With PBE, we obtain for PtCo2Fe [Cm, No. 8] (uniaxial strain ∥ [001]: +0.75%) a N(E) within ~0.4 eV of EF of 1.101 states/eV per atom, a spin polarization near the Fermi level of -57.66 %, a maximum spin magnetic moment on a single atom of 2.818 μB, a strain energy per atom of 0.598 meV atom⁻¹ and an axial stress under uniaxial loading (tensile positive) of 2.211 GPa.
With HSE06, we obtain for Sc2BiLuO6 [P4/mmm, No. 123] (with the lattice vectors of LuBiAl2O6) a calculated minimum direct band gap of 2.812 eV.